## cubic MoZn6 (space group Fm-3m), substitutional Cu on the Zn site, 1 in 24
vdW-DF3-opt1 results
remark: doubtful: it includes the strain energy of another functional's geometry
ΔE_sub: 0.87 eV

## monoclinic Pb2HgS2I2(010) (space group C2/m), 6.6 Å film
HSE06 hybrid DFT results
calculated direct band gap: 2.701 eV

## wolframite-type nickel molybdate (space group P2/c), substitutional Ta on the Mo site, 1 in 4
r2SCAN meta-GGA results
maximum spin magnetic moment on a single atom: 1.579 μB

## monoclinic CuIn2Sn2 (space group C2/c)
PET-OMAD-S (machine-learned potential) results
lowest q = 0 optical phonon frequency ν_opt (minus sign if imaginary): 38.69 cm-1

## LaMn2GeSi (space group I4mm), (100) surface, 8.0 Å film
r2SCAN meta-GGA results
remark: doubtful
surface energy per unit area: 1.50 J/m2

## HfZrAsP (space group P-3m1), (11-20) surface, 7.4 Å film
r2SCAN meta-GGA results
average nearest-neighbor distance: 2.542 Å
slab thickness d between the centres of the outermost atoms: 5.982 Å
smallest interatomic separation: 2.462 Å

## trigonal Nb3V8Mo (space group P3m1), substitutional Ti on the Nb site (next to 4 Nb and 12 V), 1 in 9
r²SCAN+D3(BJ)-ATM results
DOS within ~0.4 eV of E_F: 0.876 states/eV per atom

## CoPt2Cu2 (space group R-3m)
MACE-MPA-0 (machine-learned potential) results
remark: without LO-TO splitting
highest Γ-point phonon frequency: 236 cm-1